DFT results

## O vacancy in amorphous In–Zn–O with a cation ratio In:Zn of 1:2, structure 1, 156 atoms per cell, E_F = E_C, μ = ½E(O₂)
DD-PBE0 results
remark: a learned potential made the glass; not checked against measurements
formation plus migration energy for long-range diffusion, from the lowest-energy site, charge state +2: 3.56 eV

## CH3CH2CH2 adsorbed on Al/Ir-terminated IrAl(110)
rev-vdW-DF2 results
remark: this method missed its lab check
formation energy relative to CH₄(g) and H₂(g): 1.54 eV

## 4H-SiC, H interstitial defect adjacent to Ge replacing Si, 4H polytype, charge 0, spin 1/2, on the quasi-cubic site of Si, about Cs symmetry, nucleus: H with 3 Si at 1.93 to 1.95 Å and 3 C at 2.09 to 2.12 Å, part of the defect and with the most spin
HSE results
remark: this charge is never the stable one
¹H Fermi contact coupling: 1062 MHz
T(¹H) (A∥ = A_iso + 2T): -0.44 MHz
Voronoi spin population of the atom: 0.487 electrons
s-projected spin magnetization within the atom's PAW sphere: 0.277 electrons
PAW-sphere p spin population of the atom: 0.002 electrons

## gas-phase dissociative ionization e⁻ + RuMe3 → RuMe2⁺ + CH3 + 2 e⁻
PBE0-D3(BJ)//ωB97X-D3(BJ) results
remark: not checked against measurements
minimum energy thermochemically required for the reaction at 0 K: 9.67 eV

## clean m-HfO₂(-111), surface Hf atom (bonded to 6 O and H; 0.9 Å below the adsorbate-free surface's top heavy atom) beside reacted B2H6 (rearranged), coverage = 0.76/nm2
PBEsol ΔSCF on r2SCAN+rVV10 geometries results
remark: its lab check passed, but had no case like this; other products may be lower; less sure for a transition metal in a compound
hafnium 4f7/2 core-electron binding energy shift (ΔCEBE) from the same level in the substrate: 0.05 eV

## reaction RuCp2(g) + chd(g) → Ru(s) + C6H6(g) + 2 CpH(g), chd: 1,3-cyclohexadiene
RPBE//rev-vdW-DF2 results
remark: this method missed its lab check, putting depositions too far uphill
reaction energy (electronic): -0.26 eV
free energy change of the reaction at 200 °C, 1 bar of each gas: -1.18 eV
free energy change of the reaction at 300 °C, 1 bar of each gas: -1.35 eV
free energy change of the reaction at 400 °C, 1 bar of each gas: -1.52 eV

## V_O near the a-Al₂O₃/a-InGaZnO₄ interface, 2.5 Å into the amorphous InGaZnO4 from interface 2, total charge +2, reaction: H in the O vacancy + H on a nearby anion → the vacancy + H2
r2SCAN + transition-state theory with a kT/h prefactor results
remark: one path at one site in one model; an end point may not be fully relaxed; not checked against measurements
log10 of the backward rate constant in s⁻¹, including ZPE correction, at 125 °C: 2.5
log10 of the backward rate constant in s⁻¹, including ZPE correction, at 400 °C: 7.0

## orthorhombic rhodium silicide (RhSi) (#62), (010)-oriented surface, axes: 5.6 × 3.1 × 6.4 Å
optB88-vdW//rev-vdW-DF2 results
remark: not checked against measurements
γ_surf: 1.86 J/m²